First-principles data

Compound  Space group  Case  Method  Remark  Result
AgCdGaTe3  Cm  (010) surface, 4.4 Å film  r²SCAN  -  conduction band minimum below the vacuum level 3.25 eV
HgZn2Te3  Cm  -  LDA  -  calculated widest band gap in the vicinity of the Fermi level 0.262 eV; calculated highest occupied to lowest unoccupied eigenvalue gap 0.262 eV
L10 AuCu  -  (101) face, slab thickness = 6.6 Å  r²SCAN  -  work function φ 4.93 eV
Ba2IrPdIn4  Amm2  (010) face, slab thickness = 9.0 Å  HSE06  -  work function φ 3.25 eV
Pb3SnS3Se  Cm  Pb_Sn× defect (next to 6 S), calculated in a cell of 48 atoms  HSE06  -  calculated widest band gap in the vicinity of the Fermi level 0.362 eV; calculated highest occupied to lowest unoccupied eigenvalue gap 0.362 eV
Ga4Al4P5As3  Pmm2  P_Ga× defect (site 2 of 4), 32-atom supercell, elemental reference states  rSCAN  doubtful: it includes the strain energy of another functional's geometry  defect formation energy 2.85 eV
SrCa2ZnN  Pmmm  Ba_Sr defect, site fraction 1/6  r2SCAN+D3(BJ)  -  substitution energy 0.40 eV
PtSn4  P4/nbm  (101) face, slab thickness = 8.5 Å  LDA  -  density of electronic states g(E) within roughly 0.2 eV on either side of the Fermi level 0.371 states/eV per atom
ScZnGa5  P4/mmm  B_i× defect, calculated in a cell of 28 atoms  r2SCAN+SOC  -  density of electronic states g(E) within roughly 0.4 eV on either side of the Fermi level 0.334 states/eV per atom
CsGaSe2  C2/c  -  r²SCAN  -  formation energy from the elements -1.17 eV/atom
Nb2V3Ru  Cmmm  -  OFR2  doubtful: it includes the strain energy of another functional's geometry  formation energy referenced to the Cmmm phases of Nb5Ru and V5Ru 54.86 meV/atom
ZrCo2BSi  I4mm  -  SOGGA  -  density of electronic states g(E) within roughly 0.4 eV on either side of the Fermi level 0.539 states/eV per atom